With LAK, we obtain for Hg$_{4}$MgZnSe$_{4}$Te$_{2}$ [C222] (remark: doubtful: it includes the strain energy of another functional's geometry) a heat of formation of -0.4 eV per atom.
Calculations on Ta$_{2}$GaC [R3m] with RPA@r2SCAN yield a heat of formation of -0.6 eV per atom.
Calculations on NaMoAl$_{2}$F$_{6}$ [Fm$\bar{3}$m] with r2SCAN+rVV10 yield a heat of formation of -2.1 eV per atom.
With r²SCAN, we obtain for FeAu$_{5}$ [Cmmm] a heat of formation of 0.1 eV per atom.
With r²SCAN, we obtain for Sr$_{2}$AlTaO$_{6}$ [C2/m] (remark: doubtful) a heat of formation of -3.4 eV per atom.
Calculations on Ca2HgZnSe4 [R3m] with PET-MAD-S 1.6 (machine-learned potential) yield a heat of formation of -1.2 eV per atom.
Calculations on NaBaHgBi [F-43m] with GGA-PBEsol yield a heat of formation of -0.6 eV per atom.
Calculations on In$_{4}$SbAs$_{3}$ [Pm$\bar{3}$m] with HSE yield a heat of formation of 0.0 eV per atom.
With mBEEF, we obtain for Ba$_{3}$Lu$_{4}$O$_{9}$ [R32] (remark: doubtful: it includes the strain energy of another functional's geometry) a heat of formation of -3.5 eV per atom.
With optPBE-vdW, we obtain for Nb$_{2}$AlSiGe [Imm2] a heat of formation of -0.3 eV per atom.
With r²SCAN, we obtain for Zr2Cu2GeSiP2 [P-4m2] a heat of formation of -0.8 eV per atom.
With GGA-PBEsol, we obtain for Ba$_{3}$SrC$_{8}$ [C2] a heat of formation of 0.1 eV per atom.
With PET-OMat-S+D3(BJ) (machine-learned potential), we obtain for Cd4ZnS5 [I-4m2] a heat of formation of -0.7 eV per atom.
With LAK, we obtain for BaIr [P6$_{3}$/mmc] a heat of formation of -0.4 eV per atom.
With MACE-MPA-0 (machine-learned potential), we obtain for Mg$_{7}$Se$_{6}$Te [R3m] a heat of formation of -1.2 eV per atom.
With DFT-LDA, we obtain for MgPdCuSi [F-43m] a heat of formation of -0.4 eV per atom.
Calculations on CdGa4Bi4Se [R3m] with GGA-PBEsol yield a heat of formation of -0.1 eV per atom.
With MS-PBEl, we obtain for CdAlSbS [R3m] a heat of formation of -0.4 eV per atom.
With optB88-vdW, we obtain for Cs$_{6}$H$_{4}$IBr [C2/m] a heat of formation of -1.0 eV per atom.
With DFT-LDA, we obtain for CuSn3O4 [Pmm2] a heat of formation of -1.2 eV per atom.
With vdW-DF-cx, we obtain for Ti$_{2}$VAu [Ama2] (remark: doubtful: it includes the strain energy of another functional's geometry) a heat of formation of -0.3 eV per atom.
With vdW-DF-C09, we obtain for Y2Rh [Fm-3m] a heat of formation of -0.5 eV per atom.
Calculations on Sn$_{2}$PtS$_{6}$ [P$\bar{3}$m1] with DFT-LDA yield a heat of formation of -0.5 eV per atom.
Calculations on Tl$_{2}$ZrCl$_{4}$I$_{2}$ [C2/m] with r²SCAN yield a heat of formation of -1.6 eV per atom.